First-principles data

Pb₂SnS₂Te (P3m1), (11-20)-oriented surface, thickness t = 6.5 Å by GGA-PBE → surface energy 0.35 J m-2
Zn2SeTe (Pmn21), (100) surface, 8.3 Å film by MACE-MPA-0 (machine-learned potential) → surface energy 0.18 J m-2
B₂NP (P3m1), (11-20)-oriented surface, thickness t = 8.7 Å by GGA-PBE → surface energy -0.17 J m-2
MoCoSi (Pnma), (100)-oriented surface, thickness t = 12.1 Å by MACE-MPA-0 (machine-learned potential) → surface energy 3.20 J m-2